Crystal	Space group	Theory	Result
monoclinic Mn₁₅Ca₈KSb₁₆	Cm, monoclinic	r²SCAN+rVV10	formation energy from the elements -0.59 eV/atom
tetragonal Ni₂UGe₂	I4/mmm, tetragonal	r²SCAN+rVV10	formation energy from the elements -0.52 eV/atom
cubic PtOsTa₆	Pm3̄, cubic	r2SCAN	elongation of the equilibrium crystal shape 1; Wulff shape flatness 1; ⟨γ⟩_Wulff 3.10 J m-2; E_form (5 nm NP) -0.038 eV/atom; Wulff crystal sphericity 0.98
rhombohedral Lu₄Sr₃O₉	R3, rhombohedral	r²SCAN+rVV10	V/N 15.2 Å³ per atom